At the hybrid DFT (HSE06) level, a pair made of aluminum substituting for silicon and a hydrogen interstitial in 4H-silicon carbide (space group P6$_{3}$mc, No. 186) (quasi-cubic Si site, spin moment 1 μB in charge state -1 and 0 μB in charge state -2) (remark: one charge is never the lowest (negative U); the pair isn't bound at some charges) shows a (2−/−) CTL above the VBM of 1.64 eV and a (2−/−) CTL below the CBM of 1.50 eV.

At the RPBE//rev-vdW-DF2 level, cyclo[CH(SiI)CHCHCHCH]* → (Cp)* + SiI* over ZrSi$_{2}$(021) with Si termination, indexed with c < a < b shows an energy barrier for the surface reaction from the adsorbed initial state of 0.24 eV.

According to RPBE//rev-vdW-DF2, SiHCl$_{3}$ on EtCp-covered Co/Si-terminated CoSi(100) (1.9 EtCp per nm²) (1.56 nm² of surface per periodic cell) (remark: the same calculation in rev-vdW-DF2 missed its lab check on clean surfaces; it may split as it lands; a pose with a barely broken bond is lower; an adsorbed state may be short-lived; the clean surface's cell may differ in width; it binds differently on the clean surface) has an adsorption energy difference from the bare surface (positive if weaker) of 0.38 eV.

According to ωB97M-V//r²SCAN+rVV10, ZnEt2 adsorbed on GaAs(100)-(2×2), ending in As-S pairs (intact molecule, surface coverage 0.78 nm^-2) (remark: not checked against measurements; at best metastable, as a reacted form is lower in r2SCAN+rVV10) has an electronic adsorption energy ΔE$_{ads}$, exothermic negative of -0.88 eV.